Computed values

formula  space group  case  functional  remark  result
Cd3PbSe2Te2  Cm  bismuth replacing tellurium (BiTe) (next to 4 Cd), sublattice concentration 1/8  HSE06  -  computed HOMO-LUMO gap 0.000 eV
Ir3O8Ru  Immm  neutral oxygen vacancy (VO) (site 1 of 3), 24-atom cell, chemical potentials of the pure elements  r²SCAN  -  E_f 3.8 eV
AlFe3  P63/mmc  (10-10) surface, 8.8 Å slab  HSE06  doubtful: it includes the strain energy of another functional's geometry  surface energy per unit area 1.7 J m-2
BiIn2SbTe6  Pm  -  r²SCAN+D3(BJ)  -  heat of formation -0.3 eV/atom